* CuTi3PS4 (P2/m, monoclinic): r²SCAN density ρ 4.06 g/cc, energy relative to the most stable decomposition products 73 meV atom⁻¹, cohesive energy (E_coh) 4.96 eV atom⁻¹, Fermi-level density of states 0.42 per eV per atom
* Mg3PdPt4 (Pbam, orthorhombic): r²SCAN net spin moment 0.0 Bohr magnetons per atom
* MgRh2Ge (Fm-3m, cubic), interstitial H: GGA-PBEsol binding energy of an extra hydrogen atom to the host lattice -0.73 eV, excess volume of the cell with one added H atom over the pristine cell 5.5 Å3, net cell magnetic moment change ΔM for one added H atom 0.00 μB
* Cu2O (Pn-3m): HSE computed energy band gap 2.1 eV; vs measured: band gap = 2.06 eV (cuprite)
* SiC: 4H-SiC with 1 Al and 2 C added, and 2 Si removed, in charge state −1, structure 2df32a: our DFT code (PBEsol) E_rel (start = 0) -0.31 eV
* KAlS2 (I4/mcm): HSE computed energy band gap 4.9 eV
* Zr3Te (I-4), (001) surface: r²SCAN surface energy 1.3 J/m²
* rock-salt rubidium chloride (Fm-3m, cubic): r²SCAN+rVV10 net spin moment 0.0 Bohr magnetons per atom
* Hf4MoC3N2 (R-3m): r²SCAN net spin moment 0.0 Bohr magnetons per atom
* NaLaSiSe4 (P212121, orthorhombic): HSE computed energy band gap 3.1 eV
* 1050 °C-grown GaN + 5% AlN alloy (anion share 1, Mg dopant at 10^16.65 atoms/cm³): VASP (PBEsol) acceptor level EA 0.219 eV
* AgCuZnBr4 (Pc, monoclinic), (010) face: learned potential, on a structure that it relaxed and DFT didn't MLIP adsorption energy of CO at the MLIP-relaxed geometry, without DFT relaxation -0.64 eV
* cubic-phase AlN containing 10^16.2 Mg atoms/cm³ after growth at 1200 °C with anion share 1: HSE (33% exact exchange) acceptor level EA 1.08 eV
* CaLa3H11 (Pm-3m, cubic): r²SCAN formation energy per atom -0.7 eV atom⁻¹
* Li2SiO3 (dilithium metasilicate) (Cmc21, orthorhombic): r²SCAN shear modulus of elasticity 55 GPa, modulus of elasticity in tension 135 GPa
* 700 °C-grown GaSb + 20% GaAs alloy (anion share 0.42, Zn dopant at 10^19.7 atoms/cm³): HSE (33% exact exchange) defect energies in mass action log10 p (cm^-3) 19.70, chemical potential excess over saturation -0.343 eV